Within DFT (r2SCAN), In$_{7}$Sn$_{4}$Bi (C2/m) is found to have a CIE 1976 lightness of 93, an a* (CIELAB colour) of -1, a b* value of -2 and a CIELAB chroma C* of 2.
La$_{2}$PtZn$_{7}$ (P-4m2) was studied in DFT (r2SCAN), where its width of the energy range where the principal components of Re ε differ in sign equals 0.00 eV and its mean imaginary part of the interband dielectric function from 800 to 2500 nm equals 44.
K$_{3}$Tl$_{4}$I$_{8}$ (C2/m) was studied in r2SCAN+rVV10, where its magnetization M equals 0.00 μB per atom.
Ba4Ge2Te5Se3 (P1) was studied in r2SCAN+rVV10, where its Ge–Se nearest-neighbor distance equals 2.35 Å, its Ge–Te nearest-neighbor distance equals 2.56 Å and its Ba–Se nearest-neighbor distance equals 3.28 Å.